DFT results

Within PBEsol ΔSCF on r2SCAN+rVV10 geometries, a surface Al atom (bonded to 3 N, and to Cl of the adsorbate; level with the adsorbate-free surface's top heavy atom) beside reacted SiHCl3 (split into Cl2HSi (on Al and N) and Cl (on Al)) on bare (10-10) face of AlN (coverage = 1.08/nm2) (remark: its lab check passed, but had no case like this; other products may be lower) is found to have an Al 2p3/2 binding energy shift relative to the substrate peak of 1.15 eV.
An Al atom (in C4H13AlNO; bonded to H, O and N, and to 3 O of the surface) of the adsorbed product of the step O-AlH2(NEtMe2)* + H2O → O-AlH(OH)(NEtMe2)* + H2 (earlier: AlH3(NEtMe2) binds at O-H and loses H as H2) on hydroxylated α-Al₂O₃ (0001) facet with bridge-bonded OH at a surface concentration of 15.3/nm² (coverage = 0.73/nm2) was studied in r2SCAN ΔSCF on r2SCAN+rVV10 geometries (remark: its lab check passed, but had no case like this; the product may have lower forms), where its Al 2p3/2 binding energy shift relative to the substrate peak equals -0.15 eV, its initial-state component of the Al 2p3/2 binding energy shift with respect to the substrate line equals -0.23 eV and its final-state relaxation term in BE(Al 2p3/2) − BE(substrate Al 2p3/2) equals 0.08 eV.